Calculations on a neutral Ge-on-Ni antisite in Ni3Ge (space group P63/mmc) (24-atom cell, Ni-rich) with r2SCAN yield a defect formation energy of 1.6 eV.
Calculations on the (10-10) facet of Ni-Au-Cu-Sn compound Ni3Au2CuSn6 (space group P-31m, trigonal) (18.3 Å thick film) with HSE06 yield a density of states within about 0.2 eV of the Fermi level of 0.391 states/eV per atom.
Calculations on the Hf-Ti-In compound HfTi2In (space group P4/mmm, tetragonal) with PET-OMat-S (machine-learned potential) yield a volume of 19 Å³ per atom.
With r2SCAN, we obtain for the B(O) defect in lanthanum bismuth oxide (La3BiO) (space group R-3m, rhombohedral) (sublattice concentration 1/7) a density of states within about 0.4 eV of the Fermi level of 0.945 states/eV per atom.
Calculations on the (001) facet of Zr-Nb compound Zr2Nb (space group P4/nmm, tetragonal) (11.3 Å thick film) with PBEsol yield a surface energy of 1.6 J/m².
Calculations on a neutral Mg-on-Ni antisite in Mg3Ni2Ga (space group Fd-3m) (24-atom cell) with r2SCAN yield a density of states within about 0.4 eV of the Fermi level of 0.409 states/eV per atom.
With PBEsol, we obtain for the (100) surface of Ga4AlSb5 (space group I-4) (14.5 Å film) a mean distance to the nearest neighbour of 2.666 Å, a distance between the film's outermost nuclei of 13.38 Å and a shortest distance between two atoms of 2.628 Å.
Calculations on the (100) surface of Rh3Sn4 (space group C2/m) (18.8 Å film) with PBEsol yield a work function of 4.3 eV.
Calculations on the Pt(S)⁰ defect in La6PtS2Se3 (space group P-1, triclinic) (relative to the pure elements, supercell of 36 atoms) with vdW-DF-cx (remark: doubtful: it includes the strain energy of another functional's geometry) yield a defect formation energy of 3.0 eV.
With HSE06, we obtain for the V(Te)⁰ defect (site 6 of 6) in cadmium mercury zinc telluride (CdHgZnTe3) (space group P3m1, trigonal) (36-atom supercell) a calculated widest gap near the Fermi level of 0.889 eV and a calculated gap between filled and empty levels of 0.889 eV.
Calculations on the (11-20) facet of Ag-Cu compound Ag6Cu (space group R-3, rhombohedral) (3.7 Å thick film) with EAM (force field) yield a surface energy of 1.2 J/m².
Calculations on SrMg2Ti2O7 (space group Cm) with r2SCAN (remark: doubtful) yield a hole mass (harmonic mean over directions) of 1.999 m_e.
With PBEsol, we obtain for Ge2SbTe4 (space group C2/m, monoclinic) an energy of formation of 0.0 eV per atom.
Calculations on the (10-10) facet of Y-Ni-Cu-Al compound Y3Ni2CuAl3 (space group P-62m, hexagonal) (6.0 Å thick film) with r2SCAN yield a density of states within about 0.2 eV of the Fermi level of 0.641 states/eV per atom.
Calculations on the I(Cl) defect in ClN5S5 (space group C2/c, monoclinic) (sublattice concentration 1/4) with SCAN+rVV10 yield a calculated widest gap near the Fermi level of 1.185 eV and a calculated gap between filled and empty levels of 1.185 eV.
With PBEsol, we obtain for the Au(Pt) defect (12-fold site) in Co-Pt compound CoPt2 (space group P-62m, hexagonal) (sublattice concentration 1/18) a lattice constant a of 7.297 Å, a lattice constant c of 2.696 Å, a mean distance from the doped site to its 12 nearest neighbours of 2.727 Å and a change in volume per atom of 0.455 %.
With BLYP, we obtain for the Cd(Ta) defect in barium tantalum oxide (Ba4Ta2O9) (space group P63/m, hexagonal) (sublattice concentration 1/4) a net spin moment of the cell of 3 μB and a largest spin moment on one atom of 0.503 μB.
Calculations on the (11-20) facet of uranium bismuth oxide (UBi2O6) (space group P-3m1, trigonal) (7.8 Å thick film) with PBEsol yield an electron affinity of 3.8 eV.
With HSE06, we obtain for the (010) facet of iron bismuth fluoride (FeBi2F8) (space group C2/m, monoclinic) (3.7 Å thick film) a calculated band gap of 3.1 eV.
Calculations on a (110) film of Zr2MnRh (about 11 Å thick, with Ni for the outermost Mn) with HSE06 yield a calculated band gap of 0.0 eV.
Calculations on the V(Ge)⁰ defect (site 1 of 5) in Ge5Se5Sn3Te3 (space group Pm, monoclinic) (32-atom supercell) with r2SCAN+rVV10 yield a calculated gap between filled and empty levels of 0.000 eV.
Calculations on the (0001) facet of lanthanum palladium boride (La2Pd6B) (space group P-3m1, trigonal) (15.9 Å thick film) with SevenNet-0 (machine-learned potential) yield a surface energy of 0.6 J/m².
Calculations on the Si(P) defect (site 2 of 2) in Al4As5In3P2 (space group P1, triclinic) (sublattice concentration 1/4) with HSE06 yield a calculated widest gap near the Fermi level of 1.440 eV and a calculated gap between filled and empty levels of 0.000 eV.
With HSE06, we obtain for the (0001) surface of Mn2Ga2Si (space group P-3m1) (5.0 Å film) (remark: doubtful: it includes the strain energy of another functional's geometry) a surface energy of 0.9 J/m².
With BEEF-vdW, we obtain for Ge substituting for In (site 2 of 2) in Pd12AuIn3 (space group P4/mmm) (1 in 6) a density of states within about 0.4 eV of the Fermi level of 0.838 states/eV per atom.
Calculations on the Pb(Ti) defect in titanium aluminum nitride (TiAl3N4) (space group I4/mmm, tetragonal) (20% Pb substitution) with rSCAN yield a density of states within about 0.4 eV of the Fermi level of 0.273 states/eV per atom.
With r2SCAN, we obtain for the Ge(O) defect (site 4 of 5) in monoclinic InO4V (space group C2/m, monoclinic) (sublattice concentration 1/16) a net spin moment of the cell of 2 μB.
With PET-OMat-S (machine-learned potential), we obtain for the (100) surface of La3Fe2N3P2 (space group I4/mmm) (3.8 Å film) a surface energy of 1.2 J/m².
Calculations on the (100) facet of La-Pd-Cu-Sn compound LaPdCuSn2 (space group P4/nmm, tetragonal) (9.0 Å thick film) with HSE06 (remark: doubtful: it includes the strain energy of another functional's geometry) yield a surface energy of 1.1 J/m².
With PBEsol, we obtain for a neutral Nb vacancy (site 2 of 3) in TiNbO4 (space group Cm) (36-atom cell, from the pure elements) a defect formation energy of 2.4 eV.
Calculations on a neutral C vacancy (site 5 of 6) in Ta3Nb2TiC6 (space group P1) (24-atom cell) with HISS yield a density of states within about 0.4 eV of the Fermi level of 0.246 states/eV per atom.
Calculations on the (10-10) facet of Ti-Ta-Nb-Ru compound Ti3TaNb2Ru6 (space group P-3m1, trigonal) (11.4 Å thick film) with SevenNet-l3i5 (machine-learned potential) yield a surface energy of 1.5 J/m².